Computed values

- KCuCl3 (space group Cmcm): r2SCAN+U formation enthalpy -1.34 eV per atom [measured: KCuCl3 (P21/c): formation enthalpy = -667 kJ/mol, or -1.38 eV/atom (single crystal, 298.15 K)]
- iron molybdenum oxide (FeMoO3) (space group Pnma): r2SCAN+U formation enthalpy -1.80 eV per atom